Calculated properties

Hf4C3 (No. 12) (element: O) was studied in r²SCAN+rVV10, where its average binding energy E_b of O inserted into the lattice voids equals 5.72 eV, its volume expansion upon O insertion equals -1.1 % and its energy above competing phases after full O insertion equals 21 meV per atom.